Calculated properties

SevenNet-l3i5 (machine-learned potential) predicts that a neutral Sn interstitial (Sn_i) in niobium tin platinum sulfide NbSnPtS6 in P3m1 (vs. pure elements, 36 atoms/cell) (remark: doubtful: it includes the strain energy of another functional's geometry) has a defect formation energy of 0.32 eV. PET-OMat-S (machine-learned potential) gives a neutral Li interstitial (Li_i) in ordered In0.8Al0.2As in Cm (vs. pure elements, 30 atoms/cell) (remark: doubtful: the cell, or its vacuum, may be too small for this result) a defect formation energy of -0.67 eV. r2SCAN gives a neutral H interstitial in Ca2MnSbO6 in C2/m (40-atom cell, from the pure elements) (remark: not the ground state) a defect formation energy of 3.43 eV. PBEsol predicts that a neutral O interstitial (O_i) in Mo5RuAgAl intermetallic in Pmm2 (vs. pure elements, 32 atoms/cell) has a defect formation energy of -1.03 eV. PBEsol predicts that a neutral H interstitial in ZnGaBi in F-43m (24-atom cell, from the pure elements) (remark: doubtful) has a defect formation energy of 0.65 eV. BEEF-vdW predicts that a neutral H interstitial in WRuNi2 in P4/mmm (32-atom cell, from the pure elements) (remark: doubtful: it includes the strain energy of another functional's geometry) has a defect formation energy of 0.60 eV. HSE06 predicts that a neutral Ga interstitial (Ga_i) in strontium platinum gallium germanide SrPt2GaGe in P4/nmm (vs. pure elements, 30 atoms/cell) (remark: doubtful: it includes the strain energy of another functional's geometry) has a defect formation energy of 1.10 eV. LDA predicts that a neutral Ti vacancy (site 1 of 2) in TiMoC in R3m (24-atom cell, from the pure elements) (remark: doubtful: it includes the strain energy of another functional's geometry) has a defect formation energy of 4.60 eV. r²SCAN+D3(BJ)-ATM predicts that a neutral Y antisite on the Sc site (Y_Sc) (site 2 of 2) in yttrium scandium nitride YSc7N8 in Fm-3m (vs. pure elements, 32 atoms/cell) has a defect formation energy of 1.33 eV. PET-MAD-S 1.6 (machine-learned potential) predicts that a neutral Se vacancy in Pb4SeTe3 in C2/m (48-atom cell, from the pure elements) has a defect formation energy of 2.80 eV. PBEsol predicts that a neutral vacancy on the Te sublattice (V_Te) (next to 2 Bi and 4 In) in indium bismuth telluride In3BiTe4 in I4/mmm (vs. pure elements, 32 atoms/cell) has a defect formation energy of 1.21 eV. r²SCAN+SOC predicts that a neutral Ag-on-La antisite in MgLaAgSi2 in I-4m2 (25-atom cell, from the pure elements) (remark: doubtful: it includes the strain energy of another functional's geometry) has a defect formation energy of 3.65 eV.